First-principles data

Calculations on magnesium and tungsten co-doped Hf₀.₅Zr₀.₅O₂, antipolar orthorhombic phase (Pbca), at 3.12% and 3.12% of cation sites, respectively (no applied stress, one SQS realization with cell contents Hf₁₅Zr₁₅MgWO₆₄) with DFT (PBEsol) (remark: not checked against measurements) yield a smallest of the three pseudocubic lattice parameters of 4.999 Å, an intermediate axis length of the pseudocubic unit cell of 5.054 Å and a pseudocubic long-axis length of 5.222 Å.
With r2SCAN meta-GGA, we obtain for polar orthorhombic (Pca21) Hf0.5Zr0.5O2 with Sn on 6.25% of the cation sites (clamped to the polar phase's (001) plane at -2% biaxial strain, in its own lowest orientation, one quasi-random Hf15Zr15Sn2O64 cell) (remark: not checked against measurements) a smallest of the three pseudocubic lattice parameters of 4.946 Å, an intermediate axis length of the pseudocubic unit cell of 5.170 Å and a pseudocubic long-axis length of 5.295 Å.
With r2SCAN meta-GGA, we obtain for t-Hf₀.₇₅Zr₀.₂₅O₂:Mg (P42/nmc) with 3.12% Mg on the cation sublattice and 1.56% charge-compensating V_O on the O sublattice (no applied stress, one SQS realization with cell contents Hf₂₃Zr₈MgO₆₃) (remark: not checked against measurements) a smallest of the three pseudocubic lattice parameters of 5.070 Å, an intermediate axis length of the pseudocubic unit cell of 5.070 Å and a pseudocubic long-axis length of 5.191 Å.
With HSE06 hybrid DFT, we obtain for Hf₀.₂₅Zr₀.₇₅O₂ with the monoclinic P21/c structure, La acceptors on 12.5% of the cation sublattice, O-site vacancies (3.12%) providing charge compensation (no applied stress, one SQS realization with cell contents Zr₂₁Hf₇La₄O₆₂) (remark: not checked against measurements) a smallest of the three pseudocubic lattice parameters of 5.221 Å, an intermediate axis length of the pseudocubic unit cell of 5.249 Å and a pseudocubic long-axis length of 5.372 Å.
Calculations on HfO₂ (polar orthorhombic Pca2₁) doped with Ba on 6.25% of the cation sublattice and charge-balanced by vacancies on 3.12% of O sites (on a (111) polar-phase template at 0% epitaxial strain, in its own energetically favored orientation, one Hf₃₀Ba₂O₆₂ quasirandom configuration) with r2SCAN meta-GGA (remark: not checked against measurements) yield a smallest of the three pseudocubic lattice parameters of 5.028 Å, an intermediate axis length of the pseudocubic unit cell of 5.119 Å and a pseudocubic long-axis length of 5.296 Å.
With DFT (PBEsol), we obtain for antipolar orthorhombic (Pbca) HfO₂ doped with 6.25 cat.% Mg, charge-compensated by oxygen vacancies on 3.12% of the O sites (on a (001) polar-phase template at -2% epitaxial strain, in its own energetically favored orientation, one Hf₃₀Mg₂O₆₂ quasirandom configuration) (remark: not checked against measurements) a smallest of the three pseudocubic lattice parameters of 4.923 Å, an intermediate axis length of the pseudocubic unit cell of 5.099 Å and a pseudocubic long-axis length of 5.210 Å.
With r2SCAN meta-GGA, we obtain for ZrO₂ (polar orthorhombic Pca2₁) doped with In on 6.25% of the cation sublattice and charge-balanced by vacancies on 1.56% of O sites (on a (111) polar-phase template at -2% epitaxial strain, in its own energetically favored orientation, one Zr₃₀In₂O₆₃ quasirandom configuration) (remark: not checked against measurements) a smallest of the three pseudocubic lattice parameters of 5.055 Å, an intermediate axis length of the pseudocubic unit cell of 5.076 Å and a pseudocubic long-axis length of 5.247 Å.
Calculations on monoclinic (P21/c) HfO2 with K on 6.25% of the cation sites and compensating vacancies on 4.69% of the O sites (stress-free, one quasi-random Hf30K2O61 cell) with DFT (PBEsol) (remark: not checked against measurements) yield a smallest of the three pseudocubic lattice parameters of 5.098 Å, an intermediate axis length of the pseudocubic unit cell of 5.196 Å and a pseudocubic long-axis length of 5.297 Å.
With HSE06 hybrid DFT, we obtain for (Ca, Nb)-codoped t-ZrO₂ (P42/nmc) with dopants on 6.25% and 12.5% of cation sites, respectively (no applied stress, one SQS realization with cell contents Zr₂₆Nb₄Ca₂O₆₄) (remark: not checked against measurements; the tetragonal cell is distorted, and is tetragonal only on average) a smallest of the three pseudocubic lattice parameters of 5.080 Å, an intermediate axis length of the pseudocubic unit cell of 5.101 Å and a pseudocubic long-axis length of 5.306 Å.
With HSE06 hybrid DFT, we obtain for anion-site S-doped P21/c monoclinic HfO₂ at 6.25% of anion sites (no external stress, supercell composition Hf₃₂O₆₀S₄) (remark: not checked against measurements) a smallest of the three pseudocubic lattice parameters of 5.185 Å, an intermediate axis length of the pseudocubic unit cell of 5.233 Å and a pseudocubic long-axis length of 5.270 Å.
With r2SCAN meta-GGA, we obtain for non-polar orthorhombic (Pbcn) HfO2 with C on 1.56% of the anion sites and compensating vacancies on 1.56% of the O sites (no external stress, supercell composition Hf₃₂CO₆₂) (remark: not checked against measurements) a smallest of the three pseudocubic lattice parameters of 4.956 Å, an intermediate axis length of the pseudocubic unit cell of 5.191 Å and a pseudocubic long-axis length of 5.670 Å.
With DFT (PBEsol), we obtain for non-polar orthorhombic (Pbcn) HfO2 with Al on 6.25% of the cation sites and V on 6.25% of the cation sites (stress-free, one quasi-random Hf28Al2V2O64 cell) (remark: not checked against measurements) a smallest of the three pseudocubic lattice parameters of 4.858 Å, an intermediate axis length of the pseudocubic unit cell of 5.135 Å and a pseudocubic long-axis length of 5.654 Å.
With DFT (PBEsol), we obtain for antipolar orthorhombic (Pbca) HfO₂ doped with 6.25 cat.% Gd, charge-compensated by oxygen vacancies on 1.56% of the O sites (on a (111) polar-phase template at 0% epitaxial strain, in its own energetically favored orientation, one Hf₃₀Gd₂O₆₃ quasirandom configuration) (remark: not checked against measurements) a smallest of the three pseudocubic lattice parameters of 5.042 Å, an intermediate axis length of the pseudocubic unit cell of 5.073 Å and a pseudocubic long-axis length of 5.227 Å.
With r2SCAN+rVV10, we obtain for antipolar orthorhombic (Pbca) Hf₀.₅Zr₀.₅O₂ doped with 6.25 cat.% Sr, charge-compensated by oxygen vacancies on 3.12% of the O sites (on a (001) polar-phase template at -2% epitaxial strain, in its own energetically favored orientation, one Hf₁₅Zr₁₅Sr₂O₆₂ quasirandom configuration) (remark: not checked against measurements) a smallest of the three pseudocubic lattice parameters of 4.945 Å, an intermediate axis length of the pseudocubic unit cell of 5.169 Å and a pseudocubic long-axis length of 5.279 Å.
With r2SCAN+rVV10, we obtain for polar orthorhombic (Pca21) ZrO2 with Ce on 12.5% of the cation sites (clamped to the polar phase's (001) plane at 0% biaxial strain, in its own lowest orientation, one quasi-random Zr28Ce4O64 cell) (remark: not checked against measurements) a smallest of the three pseudocubic lattice parameters of 5.112 Å, an intermediate axis length of the pseudocubic unit cell of 5.141 Å and a pseudocubic long-axis length of 5.307 Å.
Calculations on HfO₂ with the monoclinic P21/c structure and dual cation substitution by Mg (3.12%) and Ta (6.25%) (no applied stress, one SQS realization with cell contents Hf₂₉Ta₂MgO₆₄) with r2SCAN+rVV10 (remark: not checked against measurements) yield a smallest of the three pseudocubic lattice parameters of 5.077 Å, an intermediate axis length of the pseudocubic unit cell of 5.170 Å and a pseudocubic long-axis length of 5.253 Å.